Simulation summary

Formula  Symmetry  Case  Functional  Remark  Result
orthorhombic Ni2CuSn (100) surface  #40  d_slab = 8.5 Å  DFT (PBEsol)  -  density of states within about 0.2 eV of the Fermi level 0.663 states/eV per atom
tetragonal ordered Na2Se0.5S0.5  #123  -  WC  doubtful: it includes the strain energy of another functional's geometry  energy of mixing from Na2S and Na2Se in the Fm-3m structure 4.09 meV/atom
orthorhombic PbCdSe2 (100) surface  #31  d_slab = 6.1 Å  DFT (PBEsol)  -  calculated band gap 0.73 eV
rhombohedral NaLiTaNbO6  #146  -  MACE-MPA-0 (machine-learned potential)  -  shear modulus (Hill average) 56.48 GPa; Young's modulus (Hill average) 142.2 GPa; elastic constant C11 182.2 GPa; elastic constant C12 49.23 GPa; elastic constant C13 56.71 GPa; elastic constant C33 195.1 GPa
tetragonal ordered In0.5Al0.5Sb  #115  -  DFT (LDA)  -  lattice constant a 4.451 Å; lattice constant c 6.279 Å
NbMo3S8  Imm2  N substituting for S (site 4 of 4), 6.25% N  GFN1-xTB (tight binding)  doubtful: the average over energy may be far from the value at the Fermi level itself, and can even change the other way  density of states within about 0.4 eV of the Fermi level 0.314 states/eV per atom
monoclinic ordered Hf0.5Ti0.5N  #5  neutral Hf vacancy defect (site 3 of 3), 36-atom simulation cell, with respect to the elemental phases  DFT (PBEsol)  doubtful  defect formation energy 2.78 eV
CuAl7  C2/m  under -3.6% of biaxial strain in the (001) plane ({111} on the underlying cubic axes)  DFT (r2SCAN)  -  density of states within about 0.4 eV of the Fermi level 0.331 states/eV per atom
cubic Al (aluminum)  #225  neutral N at an interstitial site, 27-atom simulation cell, with respect to the elemental phases  SCAN  doubtful: it includes the strain energy of another functional's geometry  defect formation energy -1.27 eV
trigonal CdZn5S2O4  #156  -  DFT (LDA)  doubtful  elastic constant C44 25.33 GPa; Poisson's ratio (Hill average) 0.370; longitudinal speed of sound in a polycrystal 5.368 km/s; transverse speed of sound in a polycrystal 2.436 km/s; elastic Debye temperature 337.3 K
orthorhombic TiW2 (100) surface  #69  d_slab = 6.3 Å  DFT (PBEsol)  -  surface energy 3.47 J/m2
tetragonal Na4IrO4 (001) surface  #87  d_slab = 9.5 Å  DFT (r2SCAN)  doubtful  largest spin moment on one atom 1.739 μB
NbSe2  P63/mmc  neutral Nb vacancy, 24-atom cell, Nb-rich  PBE+D3(BJ)  -  defect formation energy 4.37 eV
rhombohedral ordered GaAs0.2Sb0.8  #160  -  DFT (PBEsol)  -  energy of formation -0.14 eV/atom
tetragonal TiNbO4 (100) surface  #119  d_slab = 7.8 Å  RPBE  -  density of states within about 0.2 eV of the Fermi level 0.171 states/eV per atom
SnGeSb2Te5  Cm  -  PET-OMAD-S (machine-learned potential)  without LO-TO splitting  top optical phonon 146 cm-1
WMoS2Te2  P3m1  Ta substituting for W, 1 in 4  rev-vdW-DF2  -  lattice constant a 3.374 Å; lattice constant c 13.17 Å; mean distance from the doped site to its 6 nearest neighbours 2.611 Å; change in volume per atom 0.647 %
hexagonal AuZn (10-10) surface  #194  d_slab = 13.6 Å  RPBE  -  work function 3.79 eV
FeCoB  Pbcm  (010) surface, 10.1 Å film  MACE-MPA-0 (machine-learned potential)  -  surface energy 3.25 J/m2
RuAl  P4/mmm  Au substituting for Ru, under +3% of biaxial strain in the (001) plane, 1 in 16  DFT (LDA)  doubtful: it includes the strain energy of another functional's geometry  substitution energy -0.48 eV
orthorhombic MnZnPd2 (110) surface  #47  d_slab = 6.7 Å  DFT (PBE)  -  density of states within about 0.2 eV of the Fermi level 0.423 states/eV per atom; spin polarisation near the Fermi level -18.56 %; largest spin moment on one atom 3.947 μB
orthorhombic Lu2Co5RuB4  #65  -  MACE-MPA-0 (machine-learned potential)  -  transverse speed of sound in a polycrystal 3.269 km/s; elastic Debye temperature 485.7 K
trigonal Si2CGe  #156  neutral Si vacancy defect (site 5 of 6), 36-atom simulation cell, with respect to the elemental phases  DFT (LDA)  doubtful: it includes the strain energy of another functional's geometry  defect formation energy 2.83 eV
Sn4Ge3  C2/m  (001) surface, 6.1 Å film  optB88-vdW  doubtful: it includes the strain energy of another functional's geometry  surface energy 0.37 J/m2
rhombohedral CrAsBr  #160  neutral As on the Br site (site 1 of 2), 24-atom host supercell  DFT (PBEsol)  doubtful: the moment doesn't fit the electron count, so bands are partly filled on this k-mesh  net spin moment of the cell 14.52 μB; largest spin moment on one atom 2.555 μB
LaMnAs  -  thin (100)-oriented layer, film thickness ~8 Å, plane indexed on the ordered lattice  DFT (PBEsol)  -  lattice constant a 3.998 Å; lattice constant b 7.474 Å; mean distance to the nearest neighbour 2.521 Å; height between the outermost atoms 6.238 Å
monoclinic Sc5InN6 (100) surface  #12  d_slab = 14.3 Å  DFT (PBE)  -  ionization energy 3.04 eV
manganese aluminate spinel  #227  neutral Mn vacancy defect, 28-atom simulation cell, with respect to the elemental phases  DFT (PBE)  -  defect formation energy 3.54 eV
trigonal InGaAlSb3  #156  -  DFT (PBE)  -  volume 32.2 Å³/atom
Zn2AsI  P3m1  -  DFT (PBEsol)  -  shear modulus (Hill average) 12.51 GPa; Young's modulus (Hill average) 33.04 GPa; elastic constant C11 85.12 GPa; elastic constant C12 38.59 GPa; elastic constant C13 8.40 GPa
RuCoAl  I4mm  (100) surface, 4.3 Å film  DFT (PBEsol)  -  largest spin moment on one atom 1.433 μB
rhombohedral CdZn4S3Te2  #160  -  PBE+D3(BJ)  without LO-TO splitting  top optical phonon 343 cm-1